DFT results

Within HSE06-D3(BJ), the band of the Si-O stretch of OH bonded to Si (mixed with the motion of the slab's own bonds; one mode per cell) at the reacting site before the step O-HfCl3* + H2 → O-HfHCl2* + HCl (earlier: HfCl4 binds at O-H and loses Cl as HCl) on hydroxylated α-cristobalite SiO2(101) (single silanols, 4.9 OH/nm²) (computational cell 1.6 nm² in area) (remark: such values missed their lab check in r2SCAN+rVV10) is found to have a harmonic wavenumber of 944 cm-1.